DFT results

amorphous Ga2O3, O atom (bonded to 3 Ga; 2.39 Å from the defect) at interstitial H (charge -1; as H on metal; nearest metals Ga at 1.5 Å, Ga at 2.9 Å, Ga at 2.9 Å, Ga at 3.0 Å and Ga at 3.3 Å)
functional: LAK on r2SCAN geometries
remark: such values missed their lab check; a learned potential made the glass; usually not the lowest form at this charge
¹⁷O quadrupolar coupling constant C_Q: 5.54 MHz

bare W(110) surface, (cyclopentadienyl)tris(dimethylamido)hafnium adsorbed on a full inhibitor layer of hexanethiol (bound by HexSH → C6H13S* + ½ H2; 6.1 per nm²), A = 1.48 nm², P = 10 Pa
functional: transition-state theory on rev-vdW-DF2//r2SCAN+rVV10
remark: not checked against measurements; with estimated vibrations
log10 of the fractional coverage of physisorbed or chemisorbed intact molecules in equilibrium with the gas at 250 °C, not counting reactions: -12.9

gaseous CoOCl, name: chlorooxocobalt
functional: CCSD(T)//ωB97X-D3(BJ)
remark: not checked against measurements; a ground state's spin is unsure; spin-contaminated
IE_ad: 10.93 eV

Mn replacing Cu at the (211) twin in θ CuAl2, 1 solute atom per 0.74 nm²
functional: r2SCAN
remark: not checked against measurements
solute binding energy at the most stable site relative to a substitutional site in bulk CuAl2, negative if bound: -0.23 eV

amorphous In-Ga-Zn oxide (In:Ga:Zn = 4:2:3), O atom (bonded to 2 In and 2 Zn; 3.82 Å from the defect) at interstitial H (charge +1; as a hydroxyl; nearest metals Zn at 2.3 Å, Zn at 2.4 Å, In at 2.7 Å, In at 2.8 Å and Ga at 2.9 Å)
functional: r2SCAN
remark: not checked against measurements; a learned potential made the glass; the structure isn't a minimum in HSE06; includes a lasting rearrangement of the glass; without the cell's charged background, about 0.2 eV higher per unit of positive charge; with the core hole its sign may differ
initial-state O 1s binding energy relative to the average for oxygen in the defect-free film: 0.29 eV
initial-state O 1s core-level shift (CLS) from the same atom's binding energy in the pristine structure: -0.02 eV

a-Al2O3 (7.2 OH/nm²), surface Al atom (bonded to 4 O, and to Si of the adsorbate; 1.4 Å below the adsorbate-free surface's top heavy atom) beside reacted SiH2 (turned into H3OSi (with OH from the slab, on Al)), surface coverage 0.90 nm⁻²
functional: r2SCAN ΔSCF on r2SCAN+rVV10 geometries
remark: its lab check passed, but had no case like this; one small patch, and a learned potential made the glass; the surface is metastable, as it has a lower form; other products may be lower
ΔBE(Al 2p3/2) vs. the substrate peak: 0.02 eV
Al 2p3/2 core-level shift excluding final-state screening, relative to the same line of the substrate: 0.15 eV
Al 2p3/2 final-state shift vs. the substrate line: -0.13 eV

a-InZnO (In:Zn = 1:1), Zn atom (bonded to 4 O; 3.98 Å from the defect) at an O vacancy (charge 0; the missing O was bonded to 2 In and 2 Zn; nearest metals Zn at 1.6 Å, In at 2.0 Å, Zn at 2.1 Å, In at 2.3 Å and Zn at 3.4 Å)
functional: r2SCAN
remark: such values missed their lab check; a learned potential made the glass; it may ionize in a larger cell
QCC C_Q for Zn-67: -24.1 MHz
EFG tensor asymmetry: 0.76

amorphous In-Ga-Zn-O (In:Ga:Zn = 1:1:4), Zn atom (neighbours O at 1.92, 2.00 and 2.12 Å; H at 1.63 Å; nearest metal Ga at 2.93 Å; 1.64 Å from the defect) at an O vacancy holding one H (charge -1; as H on metal; the missing O was bonded to 1 In, 1 Ga and 2 Zn; nearest metals Zn at 1.6 Å, In at 1.6 Å, Zn at 2.1 Å, Zn at 2.4 Å and Ga at 2.9 Å)
functional: LAK on r2SCAN geometries
remark: such values missed their lab check; a learned potential made the glass; it may ionize in a larger cell; metals trap two of the electrons, and in HSE06 such forms are almost never as stable as charge +1; the sign means little, as η is near 1
QCC C_Q for Zn-67: 24.4 MHz
EFG tensor asymmetry: 0.88

the gas-phase reaction GeH3(NMe2) → GeH2(NMe2) + H
functional: CCSD(T)//PBE0-D3(BJ)
enthalpy of bond dissociation at 298 K: 337.7 kJ/mol

the reaction RhCp(CO)* → Rh(CO)* + (Cp)* on Al/Rh-terminated RhAl(110)
functional: RPBE//rev-vdW-DF2
remark: this method puts whole depositions too far uphill
energy change of the surface reaction, each species adsorbed on its own: 0.77 eV

α-cristobalite SiO2(101) with 4.9 NH2 per nm², band of the N-H stretch of NH2 bonded to Hf and Si (the lower in wavenumber of 2 such; one mode per cell) at the reacting site after the step N-H* + HfCl4 → N-HfCl3* + HCl, 1.6 nm² cell
functional: PBEsol
remark: one of several forms of this termination; the product may have lower forms
mean internuclear distance r of the bonds taking part in the stretch: 1.035 Å

α-AlF3(01-12) (CN = 5 site), top Al atom (originally bonded to 5 F) carrying 3 Br (the surface has 3 F fewer), lateral cell area of 1.92 nm²
functional: r2SCAN+rVV10
remark: a state may be metastable
QTAIM charge of the Al atom: 2.49 e
total Bader charge on the ligands: -2.30 e
outward displacement Δz of the aluminum atom: 2.20 Å
minimum Al-surface bond length: 1.77 Å
remaining surface coordination of the Al atom, ligands excluded: 2